First-principles data

Calculations on Pmc2₁ MgZnO$_2$ with an Nb-for-Zn substitution level of 3.12% (6.6×10²⁰ cm⁻³) (ordered alloy, periodic dopants in charge state q = 0, undoped lattice parameters from r2SCAN, w/o SOC) with TASK on r2SCAN geometries (remark: not checked against measurements) yield a centroid of the majority-spin Nb d resonance in the conduction band, measured from the valence band maximum of 5.46 eV, a minimum energy of the spin-majority Nb d level in the CB, measured from the valence band maximum of 5.23 eV, a majority-spin Nb d CB resonance, upper edge above E$_v$ of 6.17 eV, an electron filling of the spin-majority Nb d-derived level in the conduction band of 0.0 % and a fraction on Nb of the Nb d level in the majority-spin conduction band of 61 %.